Simulation summary

Formula	Space group	Case	Theory	Result
LaNi2Ge2	I4/mmm, tetragonal	-	DFT (PBEsol)	out-of-plane (c-axis) ρλ product 9.667 10⁻¹⁶ Ω m²
LaRhSn3	I4mm, tetragonal	-	r2SCAN meta-GGA	out-of-plane (c-axis) ρλ product 21.35 10⁻¹⁶ Ω m²
Hf2NbC2N	I4mm	on the lattice of Hf2ZrC2N	DFT (PBEsol)	out-of-plane (c-axis) ρλ product 17.53 10⁻¹⁶ Ω m²
Ru3LiSi2	P4/mmm, tetragonal	-	r2SCAN meta-GGA	out-of-plane (c-axis) ρλ product 12.58 10⁻¹⁶ Ω m²
MgRh2ZnGa2	P-3m1, trigonal	-	r2SCAN meta-GGA	out-of-plane (c-axis) ρλ product 11.63 10⁻¹⁶ Ω m²
Y2CoZnC	P4/mmm, tetragonal	-	r2SCAN meta-GGA	out-of-plane (c-axis) ρλ product 8.363 10⁻¹⁶ Ω m²
Be (beryllium)	P6_3/mmc, hexagonal	-	PBEsol+D3(BJ)	out-of-plane (c-axis) ρλ product 23.98 10⁻¹⁶ Ω m²
MgHfCu2Ga2	P-3m1, trigonal	-	r2SCAN meta-GGA	out-of-plane (c-axis) ρλ product 12.70 10⁻¹⁶ Ω m²
CaAuPtGe2	I-4m2, tetragonal	-	r2SCAN meta-GGA	out-of-plane (c-axis) ρλ product 12.70 10⁻¹⁶ Ω m²
Ti3Mo2Zn	P4/mmm, tetragonal	-	DFT (PBEsol)	out-of-plane (c-axis) ρλ product 11.63 10⁻¹⁶ Ω m²
SrYRu2Ge2	P4mm	on the lattice of SrCaRu2Ge2	r2SCAN meta-GGA	out-of-plane (c-axis) ρλ product 29.55 10⁻¹⁶ Ω m²
TiCuB	P-3m1, trigonal	-	r2SCAN meta-GGA	out-of-plane (c-axis) ρλ product 57.52 10⁻¹⁶ Ω m²
BaNbRhAs2	I-4m2, tetragonal	-	r2SCAN meta-GGA	out-of-plane (c-axis) ρλ product 57.24 10⁻¹⁶ Ω m²
Sc3Ag2	P-3m1, trigonal	-	r2SCAN meta-GGA	out-of-plane (c-axis) ρλ product 15.71 10⁻¹⁶ Ω m²
Sc3Sb2Te	P-3m1, trigonal	-	r2SCAN meta-GGA	out-of-plane (c-axis) ρλ product 30.83 10⁻¹⁶ Ω m²
Pt2B	P6_3/mmc, hexagonal	-	r2SCAN meta-GGA	out-of-plane (c-axis) ρλ product 9.807 10⁻¹⁶ Ω m²; total-energy difference E − E_Pnnm 90.90 meV per atom
SrYSi	P4/nmm, tetragonal	in the SrYGa lattice	r2SCAN meta-GGA	out-of-plane (c-axis) ρλ product 26.28 10⁻¹⁶ Ω m²
AgCu5	R32	on the lattice of RhCu5	r2SCAN meta-GGA	out-of-plane (c-axis) ρλ product 8.500 10⁻¹⁶ Ω m²
Sr2PtAuN	P4/mmm, tetragonal	-	r2SCAN meta-GGA	out-of-plane (c-axis) ρλ product 9.260 10⁻¹⁶ Ω m²
SrAgGa3	I4mm, tetragonal	-	r2SCAN meta-GGA	out-of-plane (c-axis) ρλ product 16.32 10⁻¹⁶ Ω m²
La3TeS2	P-3m1, trigonal	-	r2SCAN meta-GGA	out-of-plane (c-axis) ρλ product 19.98 10⁻¹⁶ Ω m²
SrTi2Pt2	I4/mmm	-	r2SCAN meta-GGA	out-of-plane (c-axis) ρλ product 22.44 10⁻¹⁶ Ω m²
Y2Zn	I4/mcm, tetragonal	-	r2SCAN meta-GGA	out-of-plane (c-axis) ρλ product 9.588 10⁻¹⁶ Ω m²
Ag5Cu	P4/mmm, tetragonal	-	r2SCAN meta-GGA	out-of-plane (c-axis) ρλ product 9.362 10⁻¹⁶ Ω m²